Computed values

When LaTaPt2Sn2 [Pmn21] is calculated with r2SCAN, the valence-band separation Ev1 − Ev2 is 0.12 eV. We ran r²SCAN+rVV10 on CaSn2Te3 [Immm] and found that its valence-band separation Ev1 − Ev2 is 1.29 eV. When RbNaMoS4 [P21/m] is calculated with r²SCAN+rVV10, the valence-band separation Ev1 − Ev2 is 0.02 eV. We ran r2SCAN on Rb3Ga2F9 [P63/mmc] and found that its valence-band separation Ev1 − Ev2 is 0.00 eV. We ran r²SCAN+rVV10 on CaC2O4N4H6 [P21/c] and found that its valence-band separation Ev1 − Ev2 is 0.06 eV. We ran r2SCAN on orthorhombic Ca2Sn and found that its valence-band separation Ev1 − Ev2 is 0.59 eV. We ran r²SCAN+rVV10 on Al4SnTe7 [Pmn21] and found that its valence-band separation Ev1 − Ev2 is 0.00 eV. When CaTi2O5 [C2] is calculated with r2SCAN, the valence-band separation Ev1 − Ev2 is 0.48 eV. When BaLaCuTeSe2 [Pnma] is calculated with r²SCAN+rVV10, the valence-band separation Ev1 − Ev2 is 0.00 eV. We ran r2SCAN on Ca10(PO4)6S [P-3] and found that its valence-band separation Ev1 − Ev2 is 0.00 eV. When LiO2 [Pbca] is calculated with r2SCAN, the valence-band separation Ev1 − Ev2 is 0.24 eV. When Ca2P2Se6 [P21/c] is calculated with r2SCAN, the valence-band separation Ev1 − Ev2 is 0.00 eV. We ran r²SCAN+rVV10 on BaSr2PbS4 [Imma] and found that its valence-band separation Ev1 − Ev2 is 0.17 eV. When AgCuP2S6 [C2/c] is calculated with r2SCAN, the valence-band separation Ev1 − Ev2 is 0.00 eV. When Ca(IO3)2·H2O [P21/c] is calculated with r2SCAN, the valence-band separation Ev1 − Ev2 is 0.00 eV. We ran r2SCAN on NaCaLaF6 [P3] and found that its valence-band separation Ev1 − Ev2 is 0.00 eV.